First-principles data

Task: estimate the PET-MAD (a learned potential, grain ang: 18, relaxed ang: 12) result for a (10-11) grain boundary in Ru with C in hole 2.
Answer: segregation energy per defect -0.6 eV, grain boundary energy -0.332 J/m2 and grain boundary excess volume 0.442 Å

Q: What does the mean of r2SCAN and BEEF-vdW give for oxygen adsorbed on a single atomic layer of platinum on silver (111) subjected to +3% strain?
A: The O adsorption energy at 1/4 ML coverage is -1.89 eV, the oxygen adsorption energy for the coverage step from 1/4 to 1/2 ML is -1.20 eV, the ΔE_ads(O, 1/2 → 1 ML) is 0.386 eV, the frequency of the oxygen vibration normal to the surface at 1/4 ML coverage is 301 cm-1 and the E(swapped) − E(unswapped) for the top two layers under oxygen is 0.36 eV per atom.

Q: What does r2SCAN (our DFT code, unrelaxed) give for arsenic in place of germanium at site 7, coordinated to 8 Ti and 1 Si, inside the amorphous Ti₀.₆₂(Si,Ge)0.38 layer contacting the Si₀.₅Ge₀.₅ substrate (sample 1)?
A: The impurity segregation energy from the bulk is -1.29 eV and the change in electron barrier height (ΔΦ_B,n) is -0.00606 eV.

Q: What does RPA (VASP, free layers: 2, layers: 4) give for oxygen adsorbed on Ni(111) strained by +4%?
A: The O adsorption energy at 1/4 ML coverage is -2.19 eV and the oxygen adsorption energy for the coverage step from 1/4 to 1/2 ML is -1.52 eV.

Task: estimate the a tunnelling model on HSE06 with spin–orbit coupling result for the Ga-for-Ge substitution on the amorphous side of the Ti₀.₃₃(Si,Ge)0.67/Si₀.₅Ge₀.₅ junction (sample 3, site 4, local environment: 3 Ti, 2 Ge, 2 Si).
Answer: log10(contact resistivity in ohm-cm²) -8.82

Q: What does DFT (r2SCAN) give for the Ru Σ7(0001) twist GB with O_i at site 1 and S_Ru at the loose site?
A: The segregation energy per defect is -1.67 eV, the grain boundary energy is -0.0224 J/m2, the grain boundary excess volume is 0.476 Å and the RA product is 0.7035 fΩ m².

Q: What does a tunnelling model on r2SCAN (VASP, relaxed) give for Se for Si in plane 2 (site 4, with 1 Co and 4 Si as neighbours) at a contact of amorphous Co0.50Si0.50 on Si, sample 2?
A: The log10(contact resistivity in ohm-cm²) is -9.35.

Q: What does hybrid DFT (HSE06) give for N hopping along Ge(for Si¹⁺)-B(for O)-Ge(for Si³⁺) at a Si(001)/SiO2 interface, model B (across 31: Si-O-Si 167°) at +10.0% strain?
A: The hop reaction energy (E_FS − E_IS) is -0.589 eV and the migration energy barrier is 2.15 eV.